First-principles data

r2SCAN meta-GGA gives Y₃Sc₃CoIn₂ (P6̄2m, hexagonal) a shear modulus of 31.0 GPa, a Young's modulus of 79.9 GPa, a Poisson ratio of 0.29, a density of 5.10 g/cm³, a hydrostatic bulk modulus of 63.6 GPa and a universal anisotropy index of 0.43. r2SCAN meta-GGA predicts that Sr₈CrRh₃O₁₆ (I4̄2m, tetragonal) has a mean Bader basin volume (Sr) of 16.1 Å³, a mean Bader basin volume (Cr) of 6.7 Å³, a mean Bader basin volume (Rh) of 10.4 Å³ and a mean Bader basin volume (O) of 13.1 Å³. r²SCAN+rVV10 gives CaAgPuCl₆ (P3̄1c, trigonal) an energy above hull of 60 meV/atom, a cohesive energy of 4.03 eV/atom, a density of 4.13 g/cm³ and a formation energy with spin-orbit coupling of -2.130 eV/atom. r2SCAN meta-GGA predicts that Mg₂Au₃Zn (P4/mmm, tetragonal) has a bulk modulus of 104 GPa.